NiAs-type NiBi
functional: r²SCAN
Bader volume averaged over Ni sites: 13.9 Å3
Bader volume averaged over Bi sites: 24.6 Å3

orthorhombic La2NiRhSi4 (Amm2)
functional: r²SCAN
Bader volume averaged over La sites: 20.9 Å3
Bader volume averaged over Ni sites: 14.2 Å3
Bader volume averaged over Rh sites: 19.7 Å3
Bader volume averaged over Si sites: 18.3 Å3

Na2Cd(SO4)2 (C2/c)
functional: r²SCAN
Bader volume averaged over Na sites: 8.7 Å3
Bader volume averaged over Cd sites: 14.0 Å3
Bader volume averaged over S sites: 3.5 Å3
Bader volume averaged over O sites: 15.4 Å3

orthorhombic MgRuCuZn (Pmmm)
functional: r²SCAN
Bader volume averaged over Mg sites: 5.0 Å3
Bader volume averaged over Ru sites: 20.8 Å3
Bader volume averaged over Cu sites: 15.4 Å3
Bader volume averaged over Zn sites: 13.5 Å3

KCdPuCl6 (P-31c)
functional: r2SCAN+U
Bader volume averaged over K sites: 22.6 Å3
Bader volume averaged over Cd sites: 16.0 Å3
Bader volume averaged over Pu sites: 20.7 Å3
Bader volume averaged over Cl sites: 35.7 Å3

Ru6GaAl5 (Immm)
functional: r²SCAN
Bader volume averaged over Ru sites: 20.6 Å3
Bader volume averaged over Ga sites: 10.9 Å3
Bader volume averaged over Al sites: 5.0 Å3

orthorhombic Mg11Pt4In9 (Cmmm)
functional: r²SCAN
Bader volume averaged over Mg sites: 6.7 Å3
Bader volume averaged over Pt sites: 31.7 Å3
Bader volume averaged over In sites: 32.3 Å3

trigonal K3AgMo2O8 (P-3m1)
functional: r²SCAN
Bader volume averaged over K sites: 19.7 Å3
Bader volume averaged over Ag sites: 18.3 Å3
Bader volume averaged over Mo sites: 11.1 Å3
Bader volume averaged over O sites: 17.6 Å3

La3InTe2 (Immm)
functional: r2SCAN+rVV10
Bader volume averaged over La sites: 25.5 Å3
Bader volume averaged over In sites: 44.1 Å3
Bader volume averaged over Te sites: 42.7 Å3

orthorhombic YRuGe2 (Immm)
functional: r²SCAN
Bader volume averaged over Y sites: 15.4 Å3
Bader volume averaged over Ru sites: 20.5 Å3
Bader volume averaged over Ge sites: 19.8 Å3

Sc5ZrAu6 (Immm)
functional: r²SCAN
Bader volume averaged over Sc sites: 10.9 Å3
Bader volume averaged over Zr sites: 16.5 Å3
Bader volume averaged over Au sites: 27.0 Å3

orthorhombic La6In5Ge (Cmmm)
functional: r²SCAN
Bader volume averaged over La sites: 25.7 Å3
Bader volume averaged over In sites: 34.3 Å3
Bader volume averaged over Ge sites: 33.1 Å3

hexagonal SrPt3Ag2 (P6/mmm)
functional: r²SCAN
Bader volume averaged over Sr sites: 17.9 Å3
Bader volume averaged over Pt sites: 21.7 Å3
Bader volume averaged over Ag sites: 17.1 Å3

NiMn2V3(PO4)6 (R3)
functional: r2SCAN+U
Bader volume averaged over Ni sites: 8.5 Å3
Bader volume averaged over Mn sites: 11.4 Å3
Bader volume averaged over V sites: 6.8 Å3
Bader volume averaged over P sites: 2.8 Å3
Bader volume averaged over O sites: 15.1 Å3

tetragonal WNi12Al3 (P4/mmm)
functional: r²SCAN
Bader volume averaged over W sites: 13.0 Å3
Bader volume averaged over Ni sites: 12.4 Å3
Bader volume averaged over Al sites: 5.2 Å3

RbK2ScI6 (R3)
functional: r2SCAN+rVV10
Bader volume averaged over Rb sites: 29.4 Å3
Bader volume averaged over K sites: 23.4 Å3
Bader volume averaged over Sc sites: 11.5 Å3
Bader volume averaged over I sites: 56.9 Å3

tetragonal La2MnNi3P4 (P-4m2)
functional: r²SCAN
Bader volume averaged over La sites: 19.5 Å3
Bader volume averaged over Mn sites: 11.8 Å3
Bader volume averaged over Ni sites: 12.3 Å3
Bader volume averaged over P sites: 18.0 Å3

Cr(BF4)2 (C2/c)
functional: r2SCAN+U
Bader volume averaged over Cr sites: 11.3 Å3
Bader volume averaged over B sites: 1.0 Å3
Bader volume averaged over F sites: 14.3 Å3

monoclinic ZrMo2O8 (C2/c)
functional: r²SCAN
Bader volume averaged over Zr sites: 9.7 Å3
Bader volume averaged over Mo sites: 9.7 Å3
Bader volume averaged over O sites: 14.2 Å3

Zr3Mn2Pt (P4/mmm)
functional: r²SCAN
Bader volume averaged over Zr sites: 16.0 Å3
Bader volume averaged over Mn sites: 19.8 Å3
Bader volume averaged over Pt sites: 24.4 Å3

tetragonal LaPd4Bi4 (I4/m)
functional: r2SCAN+rVV10
Bader volume averaged over La sites: 21.8 Å3
Bader volume averaged over Pd sites: 21.1 Å3
Bader volume averaged over Bi sites: 29.4 Å3

orthorhombic La2GaSe (Cmcm)
functional: r2SCAN+rVV10
Bader volume averaged over La sites: 25.3 Å3
Bader volume averaged over Ga sites: 29.4 Å3
Bader volume averaged over Se sites: 33.4 Å3

trigonal BaAgAu2Ga2 (P-3m1)
functional: r²SCAN
Bader volume averaged over Ba sites: 28.2 Å3
Bader volume averaged over Ag sites: 17.8 Å3
Bader volume averaged over Au sites: 26.9 Å3
Bader volume averaged over Ga sites: 17.9 Å3

BaCa2Ge4 (Immm)
functional: r²SCAN
Bader volume averaged over Ba sites: 27.1 Å3
Bader volume averaged over Ca sites: 15.5 Å3
Bader volume averaged over Ge sites: 31.2 Å3

hexagonal Ti4AlC3 (P63/mmc)
functional: r²SCAN
Bader volume averaged over Ti sites: 8.9 Å3
Bader volume averaged over Al sites: 22.6 Å3
Bader volume averaged over C sites: 12.7 Å3

Na3SbO4 (P2/c)
functional: r²SCAN
Bader volume averaged over Na sites: 8.0 Å3
Bader volume averaged over Sb sites: 9.5 Å3
Bader volume averaged over O sites: 15.8 Å3

monoclinic La3Pd2Cu4 (C2/m)
functional: r²SCAN
Bader volume averaged over La sites: 22.3 Å3
Bader volume averaged over Pd sites: 24.6 Å3
Bader volume averaged over Cu sites: 18.8 Å3

triclinic C6H14Cl4N2Pd (P-1)
functional: r2SCAN+rVV10
Bader volume averaged over N sites: 8.6 Å3
Bader volume averaged over H sites: 5.0 Å3
Bader volume averaged over Pd sites: 18.7 Å3
Bader volume averaged over C sites: 8.0 Å3
Bader volume averaged over Cl sites: 29.9 Å3

monoclinic Y4RuIr (C2/c)
functional: r²SCAN
Bader volume averaged over Y sites: 19.6 Å3
Bader volume averaged over Ru sites: 31.4 Å3
Bader volume averaged over Ir sites: 40.9 Å3

Ni2Pt (C2/m)
functional: r²SCAN
Bader volume averaged over Ni sites: 10.5 Å3
Bader volume averaged over Pt sites: 16.1 Å3

Ba3Sc2F12 (P4/mbm)
functional: r²SCAN
Bader volume averaged over Ba sites: 22.8 Å3
Bader volume averaged over Sc sites: 8.1 Å3
Bader volume averaged over F sites: 13.7 Å3

monoclinic Y5SiS5 (C2/m)
functional: r²SCAN
Bader volume averaged over Y sites: 15.1 Å3
Bader volume averaged over Si sites: 32.6 Å3
Bader volume averaged over S sites: 30.9 Å3